Simulation summary

crystal  case  method  remark  atoms-in-molecules (AIM) charge on Mo in the ground state [e]  Bader charge on Mo in the core-hole state, including the charge of the hole [e]  highest minus lowest initial-state Mo 3d5/2 core-level shift (CLS) among like atoms [eV]
bare Mo(110) surface  surface Mo atom (bonded to 10 Mo, and to Cl and Si of the adsorbate; 0.1 Å above the adsorbate-free surface's top heavy atom; one of 5 alike) beside reacted Si2Cl6 (split into 2 × ClSi (on Mo) and 4 × Cl (on Mo)), coverage 0.89 × 10¹⁴ cm⁻²  r2SCAN on r2SCAN+rVV10 geometries  other products may be lower  0.27  -0.18  0.13